formula & symmetry & measured & theory & result \\
\hline
SrCa$_7$Mn$_6$Cr$_2$O$_{23}$ & #1 & - & r²SCAN+U shifted to the HSE06 gap & refractive index nearly perpendicular to (100) at a wavelength of 589 nm 1.93; index of refraction at 589 nm almost perpendicular to the ab-plane 2.59; n(589 nm) at 4° from the b axis 2.67 \\
Rb$_3$AgCo$_2$Cl$_8$ & #164 & - & r²SCAN+U+rVV10 shifted to the HSE06 gap & refractive index for 589 nm light polarised normal to the c axis 1.71; refractive index along the c axis at 589 nm 1.74 \\
Cs$_2$ReO$_2$F$_4$ & #12 & - & r²SCAN shifted to the HSE06 gap & n at 589 nm along the indicatrix axis 33° from the crystallographic c axis 1.59; index of refraction along b at a wavelength of 589 nm 1.62; index of refraction at 589 nm along a principal axis tilted 34° from a 2.00 \\
Tb$_2$O$_2$Se & #164 & - & r²SCAN shifted to the HSE06 gap & refractive index for 589 nm light polarised normal to the c axis 2.31; refractive index along the c axis at 589 nm 2.34 \\
Ba$_2$CuMgFe$_2$F$_{14}$ & #15 & - & r²SCAN+U shifted to the HSE06 gap & index of refraction at 589 nm along a principal axis tilted 25° from a 1.51; index of refraction along b at a wavelength of 589 nm 1.51; n at 589 nm along the indicatrix axis 27° from the crystallographic c axis 1.52 \\
NaPaOS$_2$ & #63 & - & r²SCAN shifted to the HSE06 gap & refractive index along the a axis at 589 nm 2.98; index of refraction along b at a wavelength of 589 nm 2.40; refractive index along the c axis at 589 nm 3.50 \\
C$_{20}$H$_{18}$N$_8$NiS$_4$ & #2 & - & r²SCAN+rVV10 shifted to the HSE06 gap & index of refraction at 589 nm along a principal axis tilted 32° from a 1.76; n at 589 nm along the indicatrix axis 20° from the crystallographic c axis 2.39; n(589 nm) at 19° from the b axis 2.61 \\
MgPH & #5 & - & r²SCAN shifted to the HSE06 gap & index of refraction at 589 nm almost perpendicular to the ab-plane 2.47; index of refraction along b at a wavelength of 589 nm 2.51; index of refraction at 589 nm along a principal axis tilted 9° from a 2.54 \\
Ag$_3$Sc$_3$TiSe$_8$ & #166 & - & r²SCAN shifted to the HSE06 gap & refractive index for 589 nm light polarised normal to the c axis 3.82; refractive index along the c axis at 589 nm 3.58 \\
C$_{12}$H$_9$N$_3$O$_2$S & #2 & - & r²SCAN+rVV10 shifted to the HSE06 gap & index of refraction at 589 nm along a principal axis tilted 25° from a 1.72; index of refraction at 589 nm almost perpendicular to the ab-plane 2.01; n(589 nm) at 42° from the b axis 2.12 \\
Co2FeO4 & Imma & - & r²SCAN+U shifted to the HSE06 gap & refractive index along the a axis at 589 nm 2.42; index of refraction along b at a wavelength of 589 nm 2.41; refractive index along the c axis at 589 nm 2.40 \\
C$_{12}$H$_{12}$BrPS & #2 & - & r²SCAN+rVV10 shifted to the HSE06 gap & n(589 nm) at 28° from the b axis 1.78; index of refraction at 589 nm along a principal axis tilted 54° from a 1.85; index of refraction at 589 nm along a principal axis tilted 37° from a 2.04 \\
Ba$_2$Ti$_6$O$_{11}$N$_2$ & #12 & - & r²SCAN shifted to the HSE06 gap & refractive index nearly perpendicular to (100) at a wavelength of 589 nm 2.32; index of refraction along b at a wavelength of 589 nm 2.49; n at 589 nm along the indicatrix axis 6° from the crystallographic c axis 2.56 \\
C15H10N4O2 & P-1 & - & r²SCAN+rVV10 shifted to the HSE06 gap & index of refraction at 589 nm along a principal axis tilted 35° from a 1.70; n(589 nm) at 46° from the b axis 1.90; n at 589 nm along the indicatrix axis 39° from the crystallographic c axis 2.11 \\
RbScHBP2O9 & P-1 & - & r²SCAN shifted to the HSE06 gap & n(589 nm) at 27° from the b axis 1.60; n at 589 nm along the indicatrix axis 34° from the crystallographic c axis 1.61; index of refraction at 589 nm along a principal axis tilted 17° from a 1.62 \\
Tl$_6$PbCl$_8$ & #148 & - & r²SCAN shifted to the HSE06 gap + spin-orbit coupling & refractive index for 589 nm light polarised normal to the c axis 2.23; refractive index along the c axis at 589 nm 2.25 \\
Ba$_3$CaP$_2$Cl$_2$ & #8 & - & r²SCAN+rVV10 shifted to the HSE06 gap & refractive index n at 589 nm for polarisation normal to (100) 2.65; index of refraction along b at a wavelength of 589 nm 2.76; refractive index along the c axis at 589 nm 2.79 \\
AgMg$_2$F$_5$ & #63 & - & r²SCAN shifted to the HSE06 gap & refractive index along the a axis at 589 nm 1.48; index of refraction along b at a wavelength of 589 nm 1.49; refractive index along the c axis at 589 nm 1.48 \\
Hf$_{15}$SiO$_{32}$ & #1 & - & r²SCAN shifted to the HSE06 gap & n(589 nm) at 39° from the b axis 2.04; index of refraction at 589 nm along a principal axis tilted 42° from a 2.09; index of refraction at 589 nm almost perpendicular to the ab-plane 2.10 \\
Ba$_6$Bi$_3$Sb & #14 & - & r²SCAN shifted to the HSE06 gap + spin-orbit coupling & index of refraction along b at a wavelength of 589 nm 3.27; index of refraction at 589 nm along a principal axis tilted 11° from a 3.23; n at 589 nm along the indicatrix axis 47° from the crystallographic c axis 3.46 \\
IrI2Br & C2/m, no. 12 & - & r²SCAN+rVV10 shifted to the HSE06 gap & n at 589 nm along the indicatrix axis 36° from the crystallographic c axis 2.58; index of refraction along b at a wavelength of 589 nm 2.85; index of refraction at 589 nm along a principal axis tilted 18° from a 2.97 \\
Rb$_2$BiNpS$_4$ & #10 & - & r²SCAN+rVV10 shifted to the HSE06 gap & refractive index along c* at a wavelength of 589 nm 2.44; refractive index along the a axis at 589 nm 2.64; index of refraction along b at a wavelength of 589 nm 2.84 \\
Na$_2$LaIrH$_8$ & #164 & - & r²SCAN shifted to the HSE06 gap & refractive index for 589 nm light polarised normal to the c axis 2.29; refractive index along the c axis at 589 nm 2.35 \\
Ba(OCN)I & #62 & - & r²SCAN shifted to the HSE06 gap + spin-orbit coupling & refractive index along the a axis at 589 nm 1.84; index of refraction along b at a wavelength of 589 nm 1.84; refractive index along the c axis at 589 nm 2.01 \\
B4 MgO & - & MgO (Fm-3m): refractive index 1.736 (visible spectrum), refractive index 1.66 (at 4300 nm, 298 K) & r²SCAN shifted to the HSE06 gap & refractive index for 589 nm light polarised normal to the c axis 1.65; refractive index along the c axis at 589 nm 1.66 \\
CdInPSe & R3m & - & r²SCAN+rVV10 shifted to the HSE06 gap & refractive index for 589 nm light polarised normal to the c axis 3.07; refractive index along the c axis at 589 nm 3.06 \\
Na$_2$VCl$_6$ & #14 & - & r²SCAN+U shifted to the HSE06 gap & index of refraction at 589 nm along a principal axis tilted 11° from a 2.00; n at 589 nm along the indicatrix axis 21° from the crystallographic c axis 2.07; index of refraction along b at a wavelength of 589 nm 2.10 \\
MgHgSe2 & P-4m2 & - & r²SCAN+rVV10 shifted to the HSE06 gap & refractive index for 589 nm light polarised normal to the c axis 2.80; refractive index along the c axis at 589 nm 2.83 \\
SbBr3 & Pnma & SbBr3 (phase not stated): refractive index 1.74 (at 589 nm), refractive index 1.74 (at 589 nm, anisotropic crystal) & r²SCAN+rVV10 shifted to the HSE06 gap & refractive index along the a axis at 589 nm 2.21; index of refraction along b at a wavelength of 589 nm 2.37; refractive index along the c axis at 589 nm 2.29 \\
RaHAt & P4/nmm & - & r²SCAN shifted to the HSE06 gap + spin-orbit coupling & refractive index for 589 nm light polarised normal to the c axis 2.25; refractive index along the c axis at 589 nm 2.27 \\
VHBrCl$_6$ & #1 & - & r²SCAN+rVV10 shifted to the HSE06 gap & RI (λ = 589 nm, close to the ac-plane normal) 1.89; index of refraction at 589 nm along a principal axis tilted 13° from a 2.11; refractive index along the c axis at 589 nm 2.84 \\
Sr$_2$OBrCl & #12 & - & r²SCAN+rVV10 shifted to the HSE06 gap & index of refraction at 589 nm along a principal axis tilted 14° from a 1.76; index of refraction along b at a wavelength of 589 nm 1.77; n at 589 nm along the indicatrix axis 53° from the crystallographic c axis 1.80 \\